Formula & Case & Functional & Remark & EA (bulk band edge, mean of both faces) [eV] \\
\hline
M-phase (P21/c) HfO$_{2}$ (001) film with 6 layers of metal ions and vacuum on both sides & O → 2 Cl substitution, 1 per 26 Å² on each side & one-shot HSE06 on r²SCAN+rVV10 orbitals and geometries & not checked against measurements; the k-mesh can miss a band edge & 3.37 \\
M-phase (P21/c) ZrO$_{2}$ (100) film with 6 layers of metal ions and vacuum on both sides & NH substituted for O on both faces, 1 per face per 28 Å² cell & r²SCAN+rVV10 & not checked against measurements; sensitive to the arrangement of H; the k-mesh can miss a band edge & 2.20 \\